Computed values

Q: What does PBEsol ΔSCF on r²SCAN+rVV10 geometries give for a surface O atom (bonded to H and Al, and to Hf of the adsorbate; level with the adsorbate-free surface's top heavy atom) beside intact adsorbed Hf(OiPr)4 on amorphous Al2O3 with 7.2 OH per nm² (coverage 0.45 per nm²) (remark: its lab check passed, but had no case like this; one small patch, and a learned potential made the glass; the surface is metastable, as it has a lower form)?
A: The core-level O 1s binding energy (from the vacuum level of the adsorbate-free surface, calibrated to one measured line) is 537.03 eV and the core-level O 1s binding-energy shift (relative to the substrate's own line) is 0.99 eV.

Task: estimate the r²SCAN result for hydrogen interstitial defect in a-Sn-Zn-O, Sn/Zn = 1/2 (charge +1, as a hydroxyl whose O is bonded to Zn at 2.00 Å, Zn at 2.00 Å, Zn at 2.09 Å, with the next O 1.64 Å from H) (remark: a learned potential made the glass; this method's wavenumbers just missed their lab check).
Answer: harmonic O-H stretch wavenumber 3022 cm-1, O-H bond length 1.001 Å and Bader charge of H 0.61 e

Q: What does r²SCAN+rVV10 give for the reaction As (adatom) + P (top layer) → As (top layer) + P (adatom) (incorporation of an adatom) on clean (110) GaP (1.25 nm² cell)?
A: The mean length of the As atom's bonds to the host (as an adatom) is 2.66 Å and the mean length of the As atom's bonds to the host (in the top layer) is 2.43 Å.

Q: What does RPBE//r²SCAN+rVV10 give for the reaction Ga(CH3)3(g) + H* → Ga(CH3)2* + CH4(g) (exchange with a surface group; the two bonds swap partners) at a surface Sn atom next to Ge on Ge(001) surface with a 2×1 surface unit cell and H termination (2.56 nm² cell) (remark: not checked against measurements)?
A: The activation barrier (from the adsorbed state) is 0.71 eV, the transition-state energy (relative to the separated reactants) is 1.05 eV, the reverse barrier (from the adsorbed products) is 1.91 eV and the overall barrier (largest rise from any state to a later one, desorption included) is 1.05 eV.

Task: estimate the PBEsol on r²SCAN+rVV10 geometries result for rutile TiO2 with 2 Ti replaced by Ga and 1 by Mo in a supercell of 16 formula units (lowest arrangement found, stress-free, space group Cm, the ideal rutile cell's axes a ≤ b) (remark: this method missed its lab check).
Answer: optical permittivity along a 6.92, optical permittivity along b 6.92 and optical permittivity along c 8.21

Task: estimate the r²SCAN result for an isolated 0.99 nm thick (010) slab of zirconium disilicide (#63) (6 atomic layers, both faces Si-terminated and cut 2.14 Å above the next Zr layer, 300 K, current along [001]) (remark: not checked against measurements).
Answer: ballistic conductance per width 10.6 G₀/nm, ballistic conductance per cross-sectional area 0.826 ×10¹⁵ S/m², ratio to the bulk's ballistic conductance per area 2.21 and ratio to the bulk's conductivity (at the same constant relaxation time) 1.50

Q: What does DD-r²SCAN give for the H_i–V_Ge center in zinc-blende SiGe (an ordered alloy, net spin 1 μB at charge 0 and 0 μB at charge -1) (remark: the same atoms are lower as another defect; the spin is unsure)?
A: The mass-weighted displacement ΔQ between the charge states (0/-1) is 5.44 amu^½ Å and the largest displacement of an atom between the charge states (0/-1) is 0.51 Å.

Task: estimate the rev-vdW-DF2//r²SCAN+rVV10 result for the etch step (*Ge)SiCl3 + *Si-Cl → *Ge-*Si + SiCl4(g), where the two that stay were already bonded before the step (SiCl4 leaving, with a neighbour's Cl; once the site has reacted with 2 Cl2; Ge in place of two of the site's Si neighbours) on silicon (100)-(2×1) with a single chlorine on each dimer atom (1.18 nm² cell) (remark: r2SCAN+rVV10 missed its lab check on barriers; includes the strain of a crowded layer).
Answer: activation barrier 0.28 eV, reverse barrier (from the adsorbed products) 1.09 eV and overall barrier (largest rise from any state to a later one, desorption included) 0.28 eV

Q: What does rev-vdW-DF2 give for the band of the Si-O stretch of OH bonded to Si (mixed with the motion of the slab's own bonds; the 2nd highest in wavenumber of 3 such; 3 modes per cell) at the reacting site after the step O-H* + O-Ru(C5H5)* → (O)2Ru* + CpH (earlier: RuCp2 binds at O-H and loses Cp as CpH) on amorphous SiO2 with 4.1 OH per nm² (1.5 nm² cell) (remark: one small patch, and a learned potential made the glass; the product may have lower forms)?
A: The mean length of the stretching bonds is 1.636 Å.

Q: What does r²SCAN give for a Ga atom (bonded to 4 O; 3.38 Å from the defect) at interstitial H (charge -1; as H on metal; nearest metals Zn at 1.7 Å, Zn at 1.7 Å, Ga at 3.1 Å, Ga at 3.2 Å and Ga at 3.4 Å) in amorphous GaZnO_x (Ga/Zn = 1/1) (remark: such values missed their lab check; a learned potential made the glass; usually not the lowest form at this charge)?
A: The quadrupole coupling C_Q of ⁷¹Ga is 14.4 MHz and the field-gradient asymmetry η is 0.24.

Task: estimate the GGA-PBEsol result for a 2-atom Nb cluster on Rh(111) (lowest flat-lying form).
Answer: shortest Nb-Nb distance within the cluster 3.19 Å, shortest distance to a surface Rh atom 2.29 Å, net Bader charge on the cluster 1.80 e, net Hirshfeld spin moment on the cluster 0.0 μB and adhesion energy against the free cluster frozen in this shape (positive if bound) 13.12 eV

Q: What does r²SCAN on r²SCAN+rVV10 geometries give for a Cl atom (bonded to Si, and to Ti of the surface) of intact adsorbed Si2Cl6 on bare anatase TiO2(101) (coverage 0.86 per nm²) (remark: at best metastable, as a reacted form is lower)?
A: The Bader charge of Cl (ground state) is -0.72 e, the Bader charge of Cl (with the core hole, counting its charge) is -0.01 e and the adsorbate's gain of Bader electrons with the core hole (which overstates the charge transfer) is 0.09.

Q: What does DD-PBE0 give for interstitial O in amorphous In-Ga-Zn oxide (In:Ga:Zn = 2:3:1) (at a site where it rests at charge 0 as a peroxide ion, with O bonded to Ga at 1.90 Å, In at 2.16 Å, and O bonded to Ga at 1.94 Å, Zn at 2.18 Å) (remark: a learned potential made the glass; not checked against measurements, and a related check on crystals missed; one site in one model; includes a lasting rearrangement of the glass)?
A: The transition level below conduction band (0/-2) is 1.81 eV and the transition level above valence band (0/-2) is 1.80 eV.

Q: What does RPBE give for ordered B-for-In substitution (1 per 8 In sites) in indium phosphide (#216) (neutral In7BP8 cell of symmetry F-43m, in shear on (111) along [11-2], other stresses relaxed)?
A: The true shear stress (at 1.4% shear strain) is 0.36 GPa, the true shear stress (at 3.5% shear strain) is 0.87 GPa, the true shear stress (at 7% shear strain) is 1.65 GPa, the true shear stress (at 10.5% shear strain) is 2.30 GPa, the true shear stress (at 14% shear strain) is 2.83 GPa and the true shear stress (at 17.5% shear strain) is 3.25 GPa.

Q: What does binary-encounter-Bethe (BEB) theory on Hartree-Fock orbitals with an ωB97M-V threshold give for gaseous Ga(NH2)(NHtBu)2 (name: amidobis(tert-butylamido)gallium) (remark: not checked against measurements)?
A: The total electron-impact ionization cross section at 10 eV is 0.358 Å², the total electron-impact ionization cross section at 12 eV is 1.05 Å², the total electron-impact ionization cross section at 15 eV is 3.36 Å², the total electron-impact ionization cross section at 20 eV is 9.82 Å², the total electron-impact ionization cross section at 30 eV is 19.7 Å² and the total electron-impact ionization cross section at 50 eV is 28.3 Å².

Q: What does r²SCAN give for O diffusion along the Σ27 (115)[1-10] symmetric tilt grain boundary in fcc Cu (remark: this method missed its lab check)?
A: The migration barrier of the interstitial O (along [1-10]) is 0.39 eV and the migration barrier of the interstitial O (along [55-2]) is 1.27 eV.

Q: What does r²SCAN give for an In atom (neighbours O at 2.14, 2.17, 2.20, 2.23, 2.23 and 2.26 Å; nearest metal Zn at 2.98 Å) in amorphous In-Ga-Zn oxide (In:Ga:Zn = 2:1:3) (defect-free, quenched sample 3) (remark: not checked against measurements; a learned potential made the glass)?
A: The initial-state In 1s binding-energy shift (relative to its element's mean in the defect-free film) is -0.03 eV.

Q: What does HSE give for a near-interfacial Sn atom occupying one Si site in a stack of SiO2 on the polar planes of 4H-SiC (1.2 Å into the amorphous SiO2 from interface 2, the C face, (000-1), of 4H-SiC against SiO2, at a site bonded to 1 C + 3 O) (remark: one site in one model; its depth differs with its charge; this method missed its lab check)?
A: The isotropic C-13 hyperfine coupling of the atom with the most spin (charge state -1) is 123.7 MHz.

Q: What does rev-vdW-DF2 give for the reaction HCOOH* → CHOH* + O* on Ru(10-15) precovered with 1.2 dmpd per nm² (1.69 nm² cell, dmpd: 2,4-dimethylpentadienyl) (remark: not checked against measurements)?
A: The reaction energy (each species adsorbed separately) is -0.73 eV.

Task: estimate the LAK on r²SCAN geometries result for an H atom (neighbours Ga at 1.56 Å (which has 3 O); nearest O at 2.77 and 2.97 Å) at an O vacancy holding one H (charge 0; as H on metal; the missing O was bonded to 1 Ga and 2 Zn; nearest metals Ga at 1.7 Å, Zn at 2.8 Å, Zn at 2.8 Å, In at 3.0 Å and In at 3.6 Å) in amorphous InGaZnO4 of low density (4.75 g/cm³) (remark: a learned potential made the glass; this form is never the stable one in HSE06).
Answer: net s spin on the atom (in its PAW sphere) 0.005 electrons

Task: estimate the HSE result for Al-doped tetragonal (P42/nmc) Hf0.75Zr0.25O2 with Al on 6.25% of cation sites and compensating vacancies on 1.56% of O sites (stress-free, one quasi-random Hf23Zr7Al2O63 cell) (remark: not checked against measurements; the tetragonal cell is distorted, and is tetragonal only on average).
Answer: shortest edge of the pseudocubic cell 5.060 Å, middle edge of the pseudocubic cell 5.062 Å and longest edge of the pseudocubic cell 5.183 Å

Q: What does rev-vdW-DF2 give for the reaction Ru(C6H6)(chd)* → Ru(chd)* + C6H6* on Al-terminated RuAl(100) precovered with 4.3 C2H5 per nm² (1.61 nm² cell, chd: 1,3-cyclohexadiene) (remark: the barrier may be too high, as the path starts above the reactants' lowest state; the saddle has no imaginary mode on a rigid slab)?
A: The Ru-C distance in the transition state (breaking bond) is 2.90 Å, the net Bader charge on the adsorbate in the transition state is -1.27 e and the zero-point correction to the forward barrier is -0.08 eV.

Q: What does ωB97M-V/SMD//B3LYP-D4 give for the first transition state for In-N bond cleavage by F⁻ in the InN cluster model In(OH)F(H2O)-NHIn(OH)2(H2O) in water (3 further explicit waters, etchant at 1 mol/L, a path on which the metal first binds the new group; at this point: In-F forms and In-O breaks)?
A: The In-N Wiberg bond order (bond to the leaving group) is 0.47, the intrinsic atomic orbital charge on the central In is 1.54 e, the intrinsic atomic orbital charge on the leaving N is -1.00 e and the In-F Wiberg bond order (forming bond) is 0.18.

Task: estimate the LAK on r²SCAN geometries result for an In atom (bonded to 5 O; 2.75 Å from the defect) at interstitial H (charge +1; as a hydroxyl; nearest metals Zn at 2.3 Å, Zn at 2.4 Å, Zn at 2.6 Å, In at 2.8 Å and Zn at 3.0 Å) in amorphous In-Ga-Zn-O (In:Ga:Zn = 5:1:3) (remark: such values missed their lab check, which had only other elements; a learned potential made the glass).
Answer: quadrupole coupling C_Q of ¹¹⁵In 181 MHz